Computed values

Within r2SCAN+rVV10, single Zr atom on freestanding pristine monolayer 1T-HfS2 (as adsorbed, periodic sheet model with 48 atoms) is found to have a highest occupied molecular orbital (HOMO) energy with respect to the vacuum on the atom's side of the sheet of -4.77 eV and a lowest unoccupied eigenvalue aligned to the electrostatic vacuum potential on the atom's side of -4.50 eV.
Within r²SCAN, an O atom (bonded to 1 In, 1 Ga and 1 Zn; to 1 In, 2 Ga and 1 Zn without the defect; 2.71 Å from the defect) at an O vacancy holding one H (charge +1; as H on metal; the missing O was bonded to 1 In, 1 Ga and 1 Zn; nearest metals Zn at 1.7 Å, In at 2.1 Å, Ga at 2.5 Å, Ga at 3.0 Å and Zn at 3.6 Å) in amorphous In-Ga-Zn-O (In:Ga:Zn = 2:1:1) (remark: not checked against measurements; a learned potential made the glass; includes a lasting rearrangement of the glass; without the cell's charged background, about 0.2 eV higher per unit of positive charge; with the core hole its sign may differ) is found to have an O 1s binding energy shift in the initial-state approximation, relative to the O mean in the pristine film of -0.09 eV and a defect-induced initial-state shift in the O 1s binding energy of the same atom of -0.28 eV.
An O vacancy (charge +1; the missing O was bonded to 2 Ga and 2 Zn; nearest metals Zn at 1.8 Å, Ga at 2.1 Å, Ga at 2.4 Å, Zn at 2.6 Å and Ga at 3.1 Å) in a-InGaZnO4 (low density, 5.53 g/cc) was studied in HSE (remark: not checked against measurements; a learned potential made the glass), where its energy of charge state q minus the mean energy of states q−1 and q+1 (q is never stable when positive) equals 1.31 eV.
W(C2H4)Br* → W(C2H4)* + Br* on W(110) was studied in rev-vdW-DF2, where its TS W···Br distance (bond cleavage) equals 3.33 Å, its magnitude of the TS imaginary frequency with the slab atoms held fixed equals 53 cm-1, its net adsorbate charge at the transition state from Bader analysis equals -1.19 e and its ZPE difference between transition state and initial state equals -0.02 eV.
interstitial O in non-crystalline In-Zn oxide of metal ratio In:Zn = 1:5 (charge -1, with O bonded to Zn at 2.09 Å, Zn at 2.17 Å, In at 2.21 Å, In at 2.21 Å) was studied in r²SCAN (remark: a learned potential made the glass), where its Bader charge on that O atom equals -1.07 e.
Within HSE06//r2SCAN+rVV10, H-terminated Si(110) (one H per top Si atom) with 1.6 HCl per nm² adsorbed (1.25 nm² surface cell) (remark: a rebuilt layer, which a real surface needn't reach; r2SCAN+rVV10 missed its lab check on level shifts) is found to have an energy of the highest occupied electronic state in the slab's upper half, with the vacuum level at zero of -5.44 eV and a LUMO level of the upper half of the slab relative to vacuum of -3.74 eV.
Within rev-vdW-DF2, tBuOH adsorbed on bare CoSi2(111), ending in a Si-Co-Si trilayer (adsorbed as the whole molecule, 0.91 per square nanometre) (remark: not checked against measurements) is found to have an adsorption energy E_ads (negative = exothermic) of -0.77 eV.
Ta2Si (I4/mcm) (no grain boundaries, completely diffuse surface scattering, orientation average) was studied in PBEsol + a Boltzmann size-effect model (remark: not checked against measurements; its bulk resistivity comes from a calculation that missed its lab check), where its square-wire resistivity at 295 K and 5 nm linewidth equals 73.5 μΩ cm, its square-wire resistivity at 295 K and 10 nm linewidth equals 55.3 μΩ cm, its square-wire resistivity at 295 K and 20 nm linewidth equals 46.3 μΩ cm and its square-wire resistivity at 295 K and 50 nm linewidth equals 41.3 μΩ cm.
Within B2GP-PLYP-D3(BJ)//ωB97X-D3(BJ), the gas-phase dissociative ionization e⁻ + SbH2(vinyl) → SbH2 + C2H3⁺ + 2 e⁻ (remark: not checked against measurements) is found to have a reaction threshold energy from thermochemistry at 0 K of 11.31 eV.
the gas-phase dissociative ionization e⁻ + ZrF2Cl2 → ZrFCl2⁺ + F + 2 e⁻ was studied in PBE0-D3(BJ)//ωB97X-D3(BJ) (remark: not checked against measurements), where its reaction threshold energy from thermochemistry at 0 K equals 14.30 eV.
missing O atom near the interface of amorphous Al2O3 with amorphous SiO2 (z = 2.6 Å into a-Al2O3 (z = 0 at interface 1), bonding neighbors: 3 Al) was studied in HISS (remark: one site in one model; a metastable level in HSE06; the glass itself may hold the carrier; not converged with the cell's size; the same calculation in HSE06 missed its lab check), where its ε(-1/-2) − E_VBM, a-Al2O3 equals 5.84 eV.
Within rev-vdW-DF2, Al(iPr-amd)(CH3)2 adsorbed on Cu(111) (iPr-amd: N,N'-diisopropylacetamidinate) is found to have a longest Al-C bond length in the adsorbate of 2.37 Å, a longest C-C bond length in the adsorbate of 1.53 Å, a r(Al–N) within the adsorbate of 1.94 Å and a longest C-N bond length in the adsorbate of 1.45 Å.
Cr substituting for Al (Cr_Al) in YAl3N4 (Cm) (chemically ordered alloy, 2a site, 4 N neighbors, mean bond length 1.95 Å, elemental reservoirs) was studied in rev-vdW-DF2 with HSE06 band edges (remark: not checked against measurements), where its formation energy with the Fermi level at midgap equals 2.34 eV and its lowest-formation-energy charge state at midgap equals 1 e.
The reaction O-H* + BuCHCH2 → O-(BuCHCH2·H)* (BuCHCH2 = 1-hexene) on SiOCH, modeled as methylated amorphous SiO2 with 2.8 Si-CH3 and 1.4 OH per nm² (lateral cell area 1.45 nm², under 10 Pa of gas) was studied in transition-state theory on optB88-vdW//r2SCAN+rVV10 (remark: r2SCAN+rVV10 missed its lab check on sticking probabilities; one patch of a glass that a learned potential made; the slab may have a lower form), where its Arrhenius parameter Ea for the rate constant from the adsorbed state at 250 °C equals 1.65 eV, its log10 of the rate constant from the adsorbed state in s⁻¹ at 250 °C equals -4.3, its log10(k_−1/s⁻¹) for the reverse step at 250 °C equals -5.7 and its log10 of the probability of reaction per gas-surface collision at 250 °C equals -14.1.
CHC-covered Co/Si-terminated CoSi(100) (surface cell area 1.17 nm²) was studied in rev-vdW-DF2, where its Φ at 0.9 adsorbates per nm² equals 4.68 eV, its average QTAIM (Bader) charge per adsorbate at 0.9 nm⁻² equals -0.98 e, its Φ at 1.7 adsorbates per nm² equals 4.72 eV, its average QTAIM (Bader) charge per adsorbate at 1.7 nm⁻² equals -1.71 e, its Φ at 2.6 adsorbates per nm² equals 4.66 eV and its average QTAIM (Bader) charge per adsorbate at 2.6 nm⁻² equals -1.19 e.
the isolated neutral Re–Pb diatomic system (spin-polarized (unrestricted), lowest state found) was studied in scalar-relativistic r2SCAN, where its excess of α over β electrons at an interatomic distance of 0.5 Å equals 1, its excess of α over β electrons at an interatomic distance of 0.6 Å equals 1, its excess of α over β electrons at an interatomic distance of 0.7 Å equals 1, its excess of α over β electrons at an interatomic distance of 0.8 Å equals 1, its excess of α over β electrons at an interatomic distance of 0.9 Å equals 1 and its excess of α over β electrons at an interatomic distance of 1 Å equals 1.
Within r2SCAN ΔSCF on r2SCAN+rVV10 geometries, a surface Ru atom (bonded to 9 Ru, and to C of the adsorbate; 1.2 Å below the adsorbate-free surface's top heavy atom) beside the adsorbed product of the step Pt(MeCp)Me3 → C9H15Pt* + H* (Pt(MeCp)Me3 dissociates at a C-H bond of the ring's methyl) on 0.25 ML O(hcp)/Ru(0001)-(2×2) (areal coverage of 0.99 per square nanometer) (remark: its lab check passed, but had no case like this; the product may have lower forms) is found to have an EB(Ru 3d5/2) (EF = 0, calibrated to one experimental line) of 279.55 eV, a Ru 3d5/2 chemical shift referenced to the substrate's own Ru 3d5/2 line of -0.45 eV, a Ru 3d5/2 initial-state shift vs. the substrate line of -0.39 eV and a screening component of the substrate-referenced ruthenium 3d5/2 binding-energy shift of -0.06 eV.
hydroxylated monoclinic HfO2(001), with 7.6 bridging OH per nm², after replacing 5.7 OH per nm² by F (1.05 nm² surface cell) was studied in r2SCAN+rVV10 (remark: from a provisional projection), where its ICOHP(F-Hf), mean for added F bonded to 2 Hf equals -3.99 eV and its ⟨ICOBI⟩(F–Hf), added F, CN_Hf = 2 equals 0.40.
the gas-phase ion-pair formation e⁻ + CHBrI2 → CHI2⁺ + Br⁻ + e⁻ was studied in r2SCAN-D4//ωB97X-D3(BJ) (remark: not checked against measurements), where its reaction threshold energy from thermochemistry at 0 K equals 6.81 eV.
interstitial H in amorphous Ga-Zn oxide (Ga:Zn = 1:5) (150-atom sample no. 5) was studied in HSE06 + transition-state theory with r2SCAN prefactors (remark: a learned potential made the glass; the activation energy is too high, to judge by measurements), where its log10 diffusion coefficient (cm²/s) of the defect with charge +1 at T = 100 °C equals -18.2, its log10 diffusion coefficient (cm²/s) of the defect with charge +1 at T = 200 °C equals -14.4, its log10 diffusion coefficient (cm²/s) of the defect with charge +1 at T = 300 °C equals -11.9 and its log10 diffusion coefficient (cm²/s) of the defect with charge +1 at T = 400 °C equals -10.1.
the gas-phase oxidative addition Pt(CH3)2(cod) + SiH4 → PtH(SiH3)(CH3)2(cod) (cod: 1,5-cyclooctadiene) was studied in PW6B95-D3(BJ)//ωB97X-D3(BJ) (remark: the same calculation in ωB97M-V missed its lab check on transition metals' reaction enthalpies; a species has a lower, rearranged form), where its enthalpy of reaction at 298 K equals 16.6 kJ/mol.
A C–C defect pair (C_O–C_O) in bixbyite In2O3 (Ia-3) (lowest-energy structure taken separately for each charge) was studied in DD-r2SCAN (remark: not checked against measurements), where its Ω_rel for q = +4 with EF at the valence-band maximum equals 21.6 Å³, its relaxation volume of the defect with charge +4, electron chemical potential at the CBM equals 44.3 Å³, its biaxial strain coefficient of the defect formation energy ((001) plane, tensile positive), lowest value over all orientations, charge state +4, Fermi energy at the valence-band edge equals -259 meV/%, its max. slope of formation energy vs. (001) biaxial tensile strain across orientational variants of the defect, q = +4, EF = VBM equals -235 meV/%, its minimum ∂E_form/∂ε over orientations, uniaxial tension along [110] with lateral relaxation, charge state +4, Fermi level at Ev equals -110 meV/% and its upper limit over orientations of the formation energy vs. tensile strain slope, uniaxial stress along [110], charge +4, Fermi energy at the valence band edge equals -65 meV/%.
Within GGA-PBEsol, diffusion of the Cu vacancy along the metastable form of the coincidence interface of Al-terminated θ-CuAl2(001) with N-terminated WC-type TaN(0001) (matched at 3:15 surface cells, rotated by 15°, TaN strained by 0.1% and -3.7%) (remark: the same calculation in r2SCAN missed its lab check; an idealized interface; the clean interface may be only metastable; a lower structure may exist) is found to have a migration barrier Em, [010] direction of 1.07 eV, a migration barrier Em, [-100] direction of 1.07 eV, a lowest-direction migration energy relative to bulk of 0.29 eV and a migration barrier in the easiest direction minus the bulk's, plus the segregation energy of -0.60 eV.
Within HISS, V_Si near the interface of SiO2 on the polar faces of 4H-SiC (4H-SiC(000-1)/SiO2, C face, interface 2, 3.8 Å inside the SiC, site coordination 4 C) (remark: one site in one model; the same calculation in HSE06 missed its lab check) is found to have a Hubbard U of the defect level, U_eff, with q = -2 as the middle charge state of 0.50 eV and a Hubbard U of the defect level, U_eff, with q = -3 as the middle charge state of 0.57 eV.
Within DFT-LDA, lutetium-doped wurtzite Ga0.75Sc0.25N (2.08% of cation sites) (fully relaxed Ga35Sc12LuN48 supercell, one special quasi-random structure) (remark: not checked against measurements) is found to have a c-axis longitudinal acoustic velocity with piezoelectric stiffening of 7.09 km s⁻¹.
C6H6(ads) on Mo(110) was studied in optB88-vdW//rev-vdW-DF2 (remark: the same calculation in rev-vdW-DF2 missed its lab check), where its E_ads (negative if bound) equals -2.33 eV and its formation energy relative to CH4(g) and H2(g) equals 3.95 eV.
the CH4 adsorbate on the Si termination of HfSi(210) (axis convention b < c < a) was studied in rev-vdW-DF2 (remark: this method missed its lab check), where its E_ads (negative if bound) equals -0.30 eV.
The band of the Si-H stretch of SiH bonded to two Ge and Si (one mode per cell) at the reacting site after the step SiH2Cl2(g) → SiHCl2* + H* (at the two atoms of one dimer (bare Si and bare Si)) on clean Si0.25Ge0.75(001)-2×1 (cell area 2.5 nm²) was studied in GGA-PBEsol (remark: the product may have lower forms), where its harmonic vibrational wavenumber ν̃ equals 2088 cm-1.
Ge substituting for Ga (Ge_Ga) in alpha-Ga2O3 (q = +1, without phonon-carrier scattering, orientational average) was studied in r2SCAN + T-matrix and Boltzmann transport (remark: this method missed its lab check on dopants that give free carriers; the defect's scattering is probably a little low), where its κL at 300 K with 1 × 10¹⁷ defects/cm³ equals 16.3 W/(m K), its 300 K lattice thermal conductivity at a defect density of 1E18 cm-3 equals 16.3 W/(m K), its lattice thermal conductivity κl (300 K, 1e19 defects/cm³) equals 16.3 W/(m K), its phonon thermal conductivity at 300 K and a defect density of 1 × 10²⁰ cm⁻³ equals 16.1 W/(m K) and its lattice thermal conductivity κL (300 K, 1e21 defects/cm³) equals 14.3 W/(m K).
Within r2SCAN + T-matrix and Boltzmann transport, Pb substituting for Al (Pb_Al) in alpha-Al2O3 (R-3c) (q = +1, without phonon-carrier scattering, orientational average) (remark: this method missed its lab check on dopants that give free carriers; the defect's scattering is probably a little low; may not be converged in the phonon mesh) is found to have a critical defect density nc for a 10% loss of lattice thermal conductivity (LTC) at 300 K of 1.2e+19 per cm³ and a critical defect density nc for a 50% loss of lattice thermal conductivity (LTC) at 300 K of 2.3e+20 per cm³.
Within ωB97M(2)//PBE0-D3(BJ), the gas-phase reaction TiBr4 + SiH4 → TiHBr3 + SiH3Br (remark: not checked against measurements) is found to have a reaction enthalpy at 298 K of 108.2 kJ/mol.
Within GGA-PBEsol, Ir (Fm-3m) (isobaric, 4 GPa hydrostatic pressure) is found to have a unit-cell edge length a of 3.817 Å.